Simulation summary

harmonic transition-state theory on optB88-vdW//rev-vdW-DF2 run on the reaction cyclo[C(CC)CHCH(O)CHCH]* → CHCHCH(O)CHCCC* on Ru(10-11) (remark: the same calculation in rev-vdW-DF2 missed its lab check on barriers) finished: log₁₀ of the forward rate constant k_f (s⁻¹) at 200 °C = 1.9, log₁₀ of the forward rate constant k_f (s⁻¹) at 300 °C = 4.0, log₁₀ of the forward rate constant k_f (s⁻¹) at 400 °C = 5.4, log10 of the reverse rate constant in s⁻¹ at 300 °C = 6.9
r2SCAN run on MoP in P-6m2, #187, free-standing 0.96 nm diameter [0001] nanowire, 16 atoms per repeat, as Mo8P8 finished: bond deficit of the ideal cut normalised to the bulk bond count (r_cut = 2.94 Å) = 21 %, proportion of under-coordinated atoms in the unrelaxed, as-cut geometry = 62 %
r2SCAN+rVV10 run on β-ZrF4 (100) surface, reaction Zr(THF)2* + 4 F* → Zr vacancy + ZrF4(THF)2(g) at a top Zr atom (originally bonded to 6 F), 1.54 nm² cell (remark: not checked against measurements) finished: energy change on desorption of the etch product = 4.18 eV
optB86b-vdW run on monolayer H-MoTe2 on a polar monolayer of α-In2Se3, 2×2 on √3×√3 cells, rotated by 30°, the polar layer strained to fit, the polar layer's dipole towards H-MoTe2, which lies on its fourfold side (remark: not checked against measurements) finished: binding energy per area between adjacent layers = 17.77 meV/Å², interlayer gap Δz between the interfacial atomic planes = 3.560 angstrom
transition-state theory on r2SCAN+rVV10 run on bare Mo(110), tetrakis(dimethylamido)hafnium adsorbed on a full inhibitor layer of butanal (bound by butanal → C4H7O* + ½ H2; 5.9 per nm²), less one molecule per cell,, 1.54 nm² cell, gas at 10 Pa (remark: not checked against measurements; with estimated vibrations) finished: log10(θ) at adsorption-desorption equilibrium for the intact molecule, 250 °C, reactions ignored = -8.7
r2SCAN-D4//ωB97X-D3(BJ) run on gaseous WF6(SMe2), name: (dimethyl sulfide)hexafluorotungsten (remark: not checked against measurements) finished: first vertical ionization energy = 10.18 eV, adiabatic IE to a weakly bound cationic complex of fragments = 8.35 eV, vertical first electron affinity = 1.32 eV, adiabatic electron affinity EA_ad (anion fragments into a weakly bound complex) = 2.73 eV
rev-vdW-DF2//r2SCAN+rVV10 run on clean (001) surface of C54-TiSi2, reaction Hf(NO3)4 → HfN3O10* + NO2* (in which further bonds part too), 1.57 nm² cell (remark: not checked against measurements; a structure isn't fully relaxed; other bonds change too; the slab has a lower form) finished: reaction energy from the separated reactants to the adsorbed products, with the surface annealed = -9.49 eV
r2SCAN+rVV10 run on a 5-atom Ta cluster on a free monolayer of MoS2, with one top S in 16 missing, unreacted with the surface (remark: this method missed its lab check; rests on an intact structure that is metastable against reacting with the surface; the flat form isn't level) finished: energy of the heaped or upright form less the flat-lying form = -0.76 eV
harmonic transition-state theory on optB88-vdW//rev-vdW-DF2 run on the reaction CH2C* → CH2* + C* on Si-terminated ZrSi2(021) (axes c < a < b) (remark: the same calculation in rev-vdW-DF2 missed its lab check on barriers) finished: log₁₀ of the forward rate constant k_f (s⁻¹) at 200 °C = -1.8, log₁₀ of the forward rate constant k_f (s⁻¹) at 300 °C = 0.8, log₁₀ of the forward rate constant k_f (s⁻¹) at 400 °C = 2.6, log10 of the reverse rate constant in s⁻¹ at 300 °C, per site at unit coverages = -3.1
ωB97X-D3(BJ) run on gaseous GaCpMe⁻, singlet, rearranged, anion of: (cyclopentadienyl)(methyl)gallium finished: Hirshfeld charge on Ga = 0.02 e
HSE06 run on 3C-SiC in F-43m, B on C's site, 3C polytype, charge 0, spin 1/2, about C1 symmetry, nucleus: C with 4 Si at 1.89 to 1.91 Å, 3.04 Å from the atom with the most spin finished: A(¹³C) principal value (smallest in magnitude) = 7.08 MHz, ¹³C hyperfine tensor eigenvalue with the second-largest absolute value = 7.19 MHz, largest-magnitude principal component of the carbon-13 HFC tensor = 27.8 MHz, core-polarization contribution to the ¹³C isotropic hyperfine coupling constant = -7.55 MHz
r2SCAN run on In at the Σ5 (001) twist grain boundary in fcc Cu, substituting on the most open Cu site, one solute atom per 0.64 nm² (remark: this method missed its lab check) finished: dopant or impurity segregation energy, bulk Cu substitutional site as zero (negative if trapped) = -0.71 eV
HSE06 run on GaInZnO4 in R3m, #160, chromium in an interstitial position (remark: a lower state may be missing; less sure for a partly filled d or f shell; the host's gap may be too narrow; the guest may have taken a host atom's site; this method missed its lab check) finished: (+4/+3) transition level above the valence band = 0.83 eV, (+4/+3) transition level below the conduction band = 2.20 eV
r2SCAN+rVV10 run on ferroelectric orthorhombic (Pca2_1) ZrO2 with 3.12% uncompensated oxygen vacancies (per O site), (111) film at -2% biaxial strain, Zr32O62 cell finished: effective coordination number of Zr = 6.5, mean bond distance of Zr to its bonded neighbours = 2.130 angstrom, effective coordination number of O = 3.4, mean bond distance of O to its bonded neighbours = 2.128 angstrom
HISS + transition-state theory with a kT/h prefactor run on a regular Si-O bond near the interface of amorphous ZrO2 on amorphous SiO2, 1.4 Å into the amorphous SiO2 from interface 1, total charge 0, reaction: Si-O + H2 → Si-H + H-O (remark: one path at one site in one model; the products have a lower arrangement; not checked against measurements) finished: log10 of the backward rate constant in s⁻¹, including ZPE correction, at 125 °C = 0.1, log10 of the backward rate constant in s⁻¹, including ZPE correction, at 400 °C = 5.6
LAK on r2SCAN geometries run on In2O3 in the amorphous phase, O atom (bonded to 4 In; 2.92 Å from the defect) at interstitial H (charge -1; as H on metal; nearest metals In at 1.9 Å, In at 2.0 Å, In at 2.9 Å, In at 3.0 Å and In at 3.2 Å) (remark: such values missed their lab check; a learned potential made the glass; usually not the lowest form at this charge) finished: NQCC C_Q for ¹⁷O = -1.74 MHz
ωB97M-V without VV10//ωB97X-D3(BJ) run on gaseous Sc(MeCp)2, name: bis(methylcyclopentadienyl)scandium finished: dipole moment μ = 0.39 D
PBEsol run on Pca2₁ ZrO2 with Ce on 12.5% of cation sites, the dopants filling neighbouring cation planes one after another along a, stress-free, Zr28Ce4O64 cell, uniform polarization reversal with the polar and spacer layers swapping roles (remark: not checked against measurements) finished: ferroelectric switching barrier = 22.7 meV per formula unit, reaction energy of polarization switching, E_final − E_initial, without dopant rearrangement = -0.2 meV per formula unit, P_s along c (ΔP/2) = 50.0 μC cm⁻²
PBE0-D3(BJ)//ωB97X-D3(BJ) run on gas-phase dissociation Ru(Me-amd)(CO)2 → Ru(CO)2 + Me-amd, Me-amd: N,N'-dimethylacetamidinato (remark: not checked against measurements) finished: BDE(0 K) = 3.96 eV
r2SCAN+rVV10 run on Si(110) surface with each topmost Si atom capped by one hydrogen atom, reaction Si-H* + SiH3Cl → Si-Cl* + SiH4, 1.25 nm² cell (remark: this method missed its lab check on barriers) finished: transition-state energy relative to the adsorbed state = 1.88 eV, E_TS − E(separated reactants) = 1.67 eV
rev-vdW-DF2 run on reaction Rh(EtCp)(cod)* + O* → Rh(cyclo[CH2CH2CHCHCH2CHCHCH])(EtCp)* + OH* on Rh(111), cod: 1,5-cyclooctadiene finished: C–H distance in the transition state, breaking bond = 1.50 angstrom, d(H–O) at the transition state for the incipient bond = 1.13 angstrom, ν‡ (magnitude of the imaginary frequency, fixed slab) = 857 1/cm, Bader charge on the adsorbate in the transition state (net) = -0.53 e, ZPVE correction to the forward barrier height = -0.21 eV
r2SCAN+rVV10 run on a-Al2O3 with 7.2 F/nm², reaction Al* + 3 F* + 3 SiH4(g) → Al vacancy + AlH3(g) + 3 SiH3F(g) at a top Al atom (originally bonded to 2 O and 2 F), 1.11 nm² cell (remark: this method missed its lab check on which materials etch; one patch of a glass that a learned potential made; the surface is metastable, as it has a lower form) finished: energy of the overall reaction per atom removed = 5.20 eV
ωB97M-V//ωB97X-D3(BJ) run on gas-phase dissociative ionization e⁻ + i-C3F7I → CF3CFICF2 + F⁺ + 2 e⁻, parent molecule: heptafluoro-2-iodopropane finished: thermochemical threshold at 0 K = 22.63 eV
rev-vdW-DF2 run on the reaction CHCHCO* + O* → CCHCO* + OH* on Co(0001) (remark: not checked against measurements) finished: energy change of the surface reaction, each species adsorbed on its own = 0.33 eV